We ran r2SCAN meta-GGA on the N–C complex (N_C–C_Si) in beta-SiC (3C polytype, charge +1, C3v symmetry, atom: the defect's C, with 3 C as neighbours) and found that its Einstein wavenumber ν̃_E in the stiffest direction with the remaining atoms held fixed is 821 cm^-1, its Einstein wavenumber along the intermediate principal axis (all other atoms fixed) is 814 cm^-1 and its Einstein wavenumber along the softest principal axis (all other atoms fixed) is 634 cm^-1.
We ran HSE06 at r²SCAN's lattice on the Zr–Si complex (Zr_Al–Si_Al) in α-Al₂O₃ (charge 0, C3 symmetry, atom: the defect's Si, with 3 O as neighbours) and found that its Einstein wavenumber ν̃_E in the stiffest direction with the remaining atoms held fixed is 542 cm^-1.
When a N self-interstitial in wurtzite AlN (charge +3, Cs symmetry, atom: the defect's N, with 1 N and 1 Al as neighbours) is calculated with r2SCAN meta-GGA, the Einstein wavenumber ν̃_E in the stiffest direction with the remaining atoms held fixed is 1482 cm^-1, the Einstein wavenumber along the intermediate principal axis (all other atoms fixed) is 300 cm^-1 and the Einstein wavenumber along the softest principal axis (all other atoms fixed) is 283 cm^-1.
We ran r2SCAN meta-GGA on the N–Al complex (N_O–Al_Hf) in ordered Hf₀.₅Zr₀.₅O₂ [Pc] (polar orthorhombic phase, Hf and Zr in alternate (001) planes, charge +1, at a 3-fold site of O, C1 symmetry, atom: the defect's Al, with 4 O and 1 N as neighbours) and found that its Einstein wavenumber ν̃_E in the stiffest direction with the remaining atoms held fixed is 530 cm^-1, its Einstein wavenumber along the intermediate principal axis (all other atoms fixed) is 421 cm^-1 and its Einstein wavenumber along the softest principal axis (all other atoms fixed) is 314 cm^-1.